ordered Cd0.75Zn0.25Se (space group #121) | r2SCAN+rVV10 | total magnetic moment per atom 0.0 μB/atom
InZn2LiS4(102) (space group #121) | r2SCAN+rVV10 | surface energy 0.7 J/m^2